DFT results

Sn4PbSe5 (space group I4/mmm), +2.4% biaxial strain in the (001) plane
functional: DFT (PBE)
average volume per atom: 29.9 A^3/atom

Bi5Zn (space group P-62m), at 6 GPa
functional: optB88-vdW
average volume per atom: 28.4 A^3/atom